ordered Ga0.125Al0.875N (No. 8), Ge_Al, atomically ordered alloy, substitution at the 4b Wyckoff site, 4 neighbouring N atoms, average site–N distance 1.89 Å | hybrid DFT (HSE06) (remark: this charge state isn't settled) | Ge–N nearest-neighbour bond length for charge +1: 1.86 Å | off-center distance of the Ge dopant, charge state +1: 0.01 Å | Ge–N nearest-neighbour bond length for charge -1: 1.99 Å | off-center distance of the Ge dopant, charge state -1: 0.04 Å
ordered Sc0.125Al0.875N (No. 8), Ge_Al, ordered compound, not a random alloy, Wyckoff site 2a, 4 × N at d_avg = 1.91 Å | DD-RSH-CAM | Ge–N nearest-neighbour bond length for charge +1: 1.85 Å | off-center distance of the Ge dopant, charge state +1: 0.00 Å | Ge–N nearest-neighbour bond length for charge -1: 1.95 Å | off-center distance of the Ge dopant, charge state -1: 0.24 Å | Ge–N nearest-neighbour bond length for charge -3: 2.12 Å | off-center distance of the Ge dopant, charge state -3: 0.47 Å
Al3YN4 (No. 8), Ge_Al, ordered compound, not a random alloy, Wyckoff site 2a, 4 × N at d_avg = 1.96 Å | DFT (r2SCAN) (remark: this charge state isn't settled) | Ge–N nearest-neighbour bond length for charge 0: 1.94 Å | off-center distance of the Ge dopant, charge state 0: 0.17 Å | Ge–N nearest-neighbour bond length for charge -1: 1.99 Å | off-center distance of the Ge dopant, charge state -1: 0.20 Å
zincblende boron nitride, Ge_B | DD-RSH-CAM | Ge–N nearest-neighbour bond length for charge +1: 1.75 Å | off-center distance of the Ge dopant, charge state +1: 0.00 Å | Ge–N nearest-neighbour bond length for charge 0: 1.76 Å | off-center distance of the Ge dopant, charge state 0: 0.13 Å